Simulation summary

| formula | symmetry | case | theory | result |
|---|---|---|---|---|
| LuBO₃ | C2/c | - | HSE06 | computed smallest valence-to-conduction band separation at the same k-point 6.82 eV |
| LiCuO₂ | C2/m | temperature: 300 | r2SCAN+U | r2SCAN+U Boltzmann-transport lattice thermal conductivity κ_l along the highest-κ direction at 300 K 33.22 W/(m K); average κ_L at 300 K without isotope scattering (r2SCAN+U, phonon BTE) 15.72 W/(m K); four-phonon scattering fraction for heat-carrying modes at 300 K from the Boltzmann transport equation with r2SCAN+U 15.0 %; thermal-conductivity-weighted median phonon mean free path Λ_50 at 300 K (Boltzmann transport, r2SCAN with Hubbard U) 15.7 nm; a-axis lattice thermal conductivity κ_lat at 300 K (r2SCAN+U, phonon BTE) 6.11 W/(m K); r2SCAN+U phonon thermal conductivity in the b direction at 300 K from the Boltzmann transport equation 33.22 W/(m K) |